First-principles data

Task: estimate the DFT (PBEsol) result for Hf$_7$ZrC$_2$N$_2$ (C2).
Answer: formation energy -1.0 eV/atom

Q: What does hybrid DFT (HSE06) give for the (11-20) surface of In3AlN3P (P3m1) (3.5 Å film)?
A: The ionization energy is 5.9 eV.